Computed values

When the gas-phase reaction SnH3(SH) → SnH2 + H2S is calculated with transition-state theory on ωB97M-V//PBE0-D3(BJ) (remark: not checked against measurements), the log10 of the high-pressure-limit rate constant in s⁻¹ at 200 °C is -8.2, the log10 of the high-pressure-limit rate constant in s⁻¹ at 300 °C is -4.4 and the log10 of the high-pressure-limit rate constant in s⁻¹ at 400 °C is -1.7.
We ran transition-state theory on optB88-vdW//r2SCAN+rVV10 on MoO2Cl2 adsorbed on Si(100)-(2×1):Cl with one Cl per dimer atom (A = 1.18 nm² per cell) (remark: not checked against measurements) and found that its common logarithm of k_des in s⁻¹ for the molecularly adsorbed species leaving intact at 150 °C is 12.9.
We ran r2SCAN on wurtzite AlN alloyed with Gd at 16.7% of the cation sites (fully relaxed, single Al40Gd8N48 SQS, single domain) (remark: the same calculation in r2SCAN+rVV10 missed its lab check) and found that its d33 is 7.7 pm/V, its d31 is -3.4 pm/V, its d15 is -4.2 pm/V and its d33,f of a substrate-clamped film along the c axis is 5.09 pm/V.
When H + MoO2Br2 → HBr + MoO2Br (abstraction, gas phase) is calculated with transition-state theory with Eckart tunneling on CCSD(T)//ωB97X-D3(BJ) (remark: not checked against measurements; a far lower saddle may exist; another path may be far faster; its basis overbinds saddles with such heavy atoms, so the barrier is probably too low), the log10 k_HPL at 100 °C (k in cm³/molecule/s) is -14.7, the log10 k_HPL at 200 °C (k in cm³/molecule/s) is -13.9, the log10 k_HPL at 300 °C (k in cm³/molecule/s) is -13.3 and the log10 k_HPL at 400 °C (k in cm³/molecule/s) is -12.9.
We ran HSE06 (relaxed in HSE06) on nitrogen substituting for oxygen in amorphous indium gallium zinc oxide (In:Ga:Zn = 10:1:1) (O site, original bond lengths 1.84 Å (Ga), 2.04 Å (In), 2.14 Å (In), Fermi energy at the CBM, relative to ½N2 and ½O2) (remark: a learned potential made the glass; not checked against measurements, and a related check on crystals missed; one site in one model) and found that its ΔE_f (charge +1) is 5.24 eV, its ΔE_f (charge 0) is 4.70 eV and its ΔE_f (charge -1) is 3.96 eV.
We ran rev-vdW-DF2//r2SCAN+rVV10 on the etch step *MoO2 + *F → MoO2F(g) (the Mo is an adatom, and takes F from the terrace) on Mo(110) with 3.6 F/nm² on the terrace (surface area of 1.12 nm² per cell) (remark: not checked against measurements; a higher saddle may lie on the way; the open-shell product is less sure) and found that its effective barrier including desorption, defined as the largest rise from any state to a later state is 5.18 eV.
When the reaction SiCl4(g) → SiCl3* + Cl* (dissociative adsorption) at two neighbouring atoms of a step's edge (bare C and bare C) on H-covered 4H-SiC(0001) with bilayer steps, apart from the reacting sites (A = 2.62 nm² per surface cell) is calculated with r2SCAN+rVV10, the ZPE correction to the activation barrier, relative to the adsorbed state is 0.01 eV, the zero-point energy correction to the transition-state energy relative to the separated reactants is 0.02 eV, the ZPE(adsorbed state before reaction) − ZPE(separated reactants) is 0.01 eV and the difference in zero-point energy between the product and the separated reactants (product minus reactants) is 0.05 eV.
We ran r2SCAN with half a core hole on an O atom (of a hydroxyl; neighbours In at 2.18 Å (which has 6 O), Zn at 2.20 Å (6 O), In at 2.25 Å (6 O); H at 0.978 Å; 0.98 Å from the defect) at interstitial H (charge +1; as a hydroxyl; nearest metals In at 2.6 Å, Zn at 2.6 Å, In at 2.6 Å, In at 2.6 Å and In at 2.7 Å) in amorphous In-Ga-Zn-O (In:Ga:Zn = 5:1:3) (1 eV smearing, energy calibration from the experimental ZnO peak position) (remark: not checked against measurements; a learned potential made the glass) and found that its cross section at the 1st of 2 maxima in the O K-edge NEXAFS spectrum is 1.14 Mb and its X-ray absorption cross-section σ at the 2nd of 2 O K-edge peaks is 1.23 Mb.
When the Langmuir–Hinshelwood step Ti(CH3CH(CH2)CH3)(CH3)Cl2(ad) + H(ad) → Ti(CH3)Cl2(ad) + CH3CH(CH3)CH3(ad) on Al3Ti(110) with Al termination is calculated with harmonic transition-state theory on optB88-vdW//rev-vdW-DF2 (remark: the same calculation in rev-vdW-DF2 missed its lab check on barriers), the log10 k_fwd (s⁻¹ per site, unit coverages) at 200 °C is 4.3, the log10 k_fwd (s⁻¹ per site, unit coverages) at 300 °C is 5.9, the log10 k_fwd (s⁻¹ per site, unit coverages) at 400 °C is 7.0 and the base-10 logarithm of the per-site reverse rate constant in s⁻¹ at 300 °C and unit coverages is 1.7.
We ran optB88-vdW//r2SCAN+rVV10 on the reaction Mo(NMe2)4 → Mo(NMe2)3* + NMe2* (with further changes of bonds; Mo(NMe2)4 = tetrakis(dimethylamido)molybdenum) on OH-covered wurtzite CoO(0001) (5.7 bridging OH/nm²) as a model for the native oxide on Co (A = 1.40 nm² per cell) (remark: r2SCAN+rVV10 missed its lab check on barriers; this method nearly closes the oxide's gap) and found that its E_TS relative to the separated reactants is -1.81 eV.
We ran r2SCAN on r2SCAN+rVV10 geometries on an N atom (bonded to 2 C and Hf, and to Ga of the surface) of intact adsorbed HfCp(NMe2)3 on amorphous InGaZnO4 with 6.9 OH per nm² (coverage 0.86 per nm²) (remark: one small patch, and a learned potential made the glass; the surface is metastable, as it has a lower form) and found that its Bader charge on N in the ground state is -1.27 e, its Bader charge of N with the core hole (hole charge included) is -1.20 e and its core-hole-induced increase in the adsorbate's Bader electron count (overestimates CT) is 0.23.
We ran LDA on r2SCAN+rVV10 geometries on a free-standing (100) film of 6 cation layers cut from polar orthorhombic (Pca21) Hf0.5Zr0.5O2 (polar axis c, Hf and Zr in alternate planes, 1×2 cell, bare, doped with 1 Si for Hf per 51 Å² cell, dopants in the middle layers) (remark: not checked against measurements; includes the doped film's leaving its phase; its sign can depend on which middle layer the dopants took) and found that its doping-induced shift in the vacuum-level offset (high-E_vac side minus low-E_vac side, as assigned before doping) is -0.04 eV.
When the reaction O-H* + MoO2Cl2 → O-MoO2Cl* + HCl at a full inhibitor layer of CF3COOH (bound by CF3COOH + OH* → C2O2F3* + H2O; 3.4 per nm²) on amorphous SiO2 with 4.1 OH per nm² (1.45 nm² cell, gas at 10 Pa) is calculated with transition-state theory on optB88-vdW//r2SCAN+rVV10 (remark: not checked against measurements; one patch of a glass that a learned potential made; the slab has a lower form; with estimated vibrations), the log10(r_net / s⁻¹) per site at 250 °C, competing reactions neglected is -9.4, the log10(r_net / s⁻¹) per site at 400 °C, competing reactions neglected is -7.6 and the log10(r_net / s⁻¹) per site at 550 °C, competing reactions neglected is -6.3.
When the elementary step RuH(PF2)* + * → RuH* + PF2* on Ru(0001) is calculated with rev-vdW-DF2 (remark: this method missed its lab check), the activation energy from the adsorbed reactant is 0.43 eV.
When HfO2 in space group Pca2₁ (No. 29) ((101) film, ε_xx = ε_yy = +3%) is calculated with r2SCAN (remark: not checked against measurements), the lattice parameter a is 5.278 angstrom, the unit-cell dimension along the b axis is 5.181 angstrom and the c-axis length is 5.066 angstrom.
We ran HSE06 on Ga on B's site beside a vacancy of N in free-standing monolayer h-BN (remark: such values missed their lab check) and found that its (1+/0) charge transition level above the VBM is 1.78 eV, its CTL (+1/0) w.r.t. vacuum is -4.79 eV, its (0/1-) charge transition level above the VBM is 4.28 eV and its CTL (0/-1) w.r.t. vacuum is -2.29 eV.
We ran r2SCAN on a vacancy of O in monoclinic ZrO2 (P21/c) (on the O site with 4 Zr neighbours at a mean 2.21 Å, net spin 0 μB at charge 0 and 1 μB at charge -1) (remark: this method missed its lab check) and found that its (0/1-) charge transition level above the VBM is 4.14 eV and its (0/1-) charge transition level below the CBM is 0.01 eV.
We ran r2SCAN on r2SCAN+rVV10 geometries on the reaction Si-C + NH3 → Si-NH2 + H-C of one molecule with one Si-C bond in Si36N22C28H54 model of a-SiCN:H at 39 at% H (attack on one representative Si center with 1 H, 1 N and 2 C neighbors, breaking its 1.85 Å bond to C with 1 H and 3 Si neighbors at 106°, 110° and 116° to that bond) (remark: not checked against measurements; the glass is a bond-switching model) and found that its pre-reaction complex (PRC) formation energy from the free gas molecule and the empty glass host is -0.14 eV.
When the reaction Al(NMe2)* + 2 F* → AlF2(NMe2)(g) at the added Al atom (originally bonded to 5 F) on α-AlF3(01-12) with one added AlF3 unit (1.92 nm² cell) is calculated with rev-vdW-DF2//r2SCAN+rVV10 (remark: not checked against measurements), the etch product desorption energy is 3.37 eV.
We ran harmonic transition-state theory on optB88-vdW//rev-vdW-DF2 on Al(CH3CH(CH2)CH3)2* + TaF5* → Al(CH3CH(CH2)CH3)2F* + TaF4* on the Al-terminated Al3Ta(110) surface (remark: the same calculation in rev-vdW-DF2 missed its lab check on barriers) and found that its log10 k_fwd (s⁻¹ per site, unit coverages) at 200 °C is 12.3, its log10 k_fwd (s⁻¹ per site, unit coverages) at 300 °C is 12.3, its log10 k_fwd (s⁻¹ per site, unit coverages) at 400 °C is 12.3 and its base-10 logarithm of the per-site reverse rate constant in s⁻¹ at 300 °C and unit coverages is 5.6.
When H at a subsurface interstitial site of Si-terminated NiSi2(111) (H coverage 9.8 atoms/nm² (5 per cell), most weakly bound atom at its most stable subsurface site within 2.58 Å of the surface, the rest staying adsorbed) is calculated with RPBE on rescaled rev-vdW-DF2 geometries (remark: the same calculation in rev-vdW-DF2 missed its lab check on pure metals), the energy difference ΔE with respect to H at the surface adsorption site is 1.04 eV.
We ran TASK on r2SCAN geometries on GaAs (F-43m) with Si on 1.56% of the As sites (3.4×10²⁰ cm⁻³) (periodic array of neutral dopants, at the undoped r2SCAN lattice, no spin-orbit coupling) (remark: not checked against measurements) and found that its L-valley energy relative to the conduction band minimum in the undoped host is 0.338 eV and its change from undoped to doped in the band-edge-referenced energy of the L conduction valley is -0.017 eV.
We ran r2SCAN-D4//ωB97X-D3(BJ) on the gas-phase dissociative ionization e⁻ + FeCpCl(CO)2 → FeCp(CO)2⁺ + Cl + 2 e⁻ (remark: not checked against measurements) and found that its E_th (thermochemical, 0 K) is 10.39 eV.
We ran LAK on r2SCAN geometries on a Zn atom (with a share of the trapped electrons; neighbours O at 1.88 and 2.03 Å; H at 1.76 Å; nearest metal In at 2.68 Å; 1.47 Å from the defect) at an O vacancy holding one H (charge -1; as H on metal; the missing O was bonded to 2 In and 2 Zn; nearest metals Zn at 1.5 Å, In at 2.1 Å, In at 2.2 Å, Zn at 2.4 Å and In at 3.4 Å) in amorphous In-Ga-Zn-O (In:Ga:Zn = 2:1:1) (remark: such values missed their lab check; a learned potential made the glass; it may ionize in a larger cell; metals trap two of the electrons, and in HSE06 such forms are almost never as stable as charge +1) and found that its C_Q (e²qQ/h) of ⁶⁷Zn is -17.4 MHz and its EFG asymmetry parameter η is 0.81.
We ran r2SCAN+rVV10 on the reaction Cl* + H* → HCl(g) (recombinative desorption) at facing atoms of two dimer rows (Ge-Cl and Ge-H) on otherwise clean Si(001)-2×1 (2.36 nm² cell) and found that its zero-point correction to the activation barrier is -0.12 eV.
We ran optB88-vdW//r2SCAN+rVV10 on the reaction MeSO3H → CH3SO3* + H* (MeSO3H = methanesulfonic acid) on amorphous Si3N4 surface with 4.3 NH2 nm⁻² and 4.3 NH nm⁻² (A = 1.16 nm² per cell) (remark: not checked against measurements; its edge-sharing tetrahedra may be unusually reactive; one patch of a glass that a learned potential made; the slab has a lower form) and found that its reaction energy from the separated reactants to the adsorbed products is -1.88 eV.
We ran rev-vdW-DF2//r2SCAN+rVV10 on the reaction Al(NMe2)* + 2 F* → Al vacancy + AlF2(NMe2)(g) at a top Al atom (originally bonded to 4 F and 2 O) on amorphous AlOF (in a rebuilt form of the surface, 1.39 nm² cell) (remark: not checked against measurements; one site of one small amorphous model) and found that its etch product desorption energy is 4.77 eV.
When a C atom (bonded to H, O and 2 C) of intact adsorbed iPrOH on bare W(110) (coverage 0.88 per nm²) is calculated with RPBE ΔSCF on r2SCAN+rVV10 geometries (remark: not checked against measurements), the core-level C 1s binding-energy shift (relative to C bonded to H, O and 2 C in gaseous iPrOH, after adding the adsorbate-free surface's work function) is -0.70 eV.
We ran r2SCAN with semicore states on an O atom (bonded to 2 In, 1 Ga and 1 Zn at 1.88 to 2.28 Å) (the higher in coupling of 2 such) in amorphous In-Ga-Zn-O (In:Ga:Zn = 3:1:1) (pristine, quenched model 2) (remark: such values missed their lab check; a learned potential made the glass) and found that its ¹⁷O NMR quadrupolar coupling parameter C_Q is 2.94 MHz.
We ran rev-vdW-DF2 on atomic O adsorbed on Ir(111) precovered with 5.8 O per nm² (1.03 nm² cell) and found that its smallest bond length between O of the adsorbate and Ir of the surface is 2.01 angstrom.
We ran HSE06 on Ir on C's site in C (Fd-3m) (in its lowest form at each charge) and found that its relaxation volume (charge state -1, electron reservoir at the VBM) is 14.1 Å^3, its relaxation volume ΔV_rel of the -1 charge state, Fermi energy at the conduction band edge is 13.2 Å^3, its ∂E^f/∂ε_biax, (001) plane, tensile ε > 0, q = -1, E_F = VBM is -727 meV/%, its minimum ∂E_form/∂ε over orientations, uniaxial tension along [110] with lateral relaxation, charge state -1, Fermi level at E_v is -414 meV/% and its formation energy change per unit tensile strain under [110] uniaxial stress, highest value over orientations, q = -1, E_F at the valence band maximum is -306 meV/%.
We ran detailed balance with unit sticking on r2SCAN+rVV10//rev-vdW-DF2 on CH3Cl on Si-terminated NbSi2(10-12) (remark: the same calculation in rev-vdW-DF2 missed its lab check on binding energies) and found that its log10 of the desorption rate constant in s⁻¹ at 200 °C is 11.0, its log10 of the desorption rate constant in s⁻¹ at 300 °C is 11.7 and its log10 of the desorption rate constant in s⁻¹ at 400 °C is 12.1.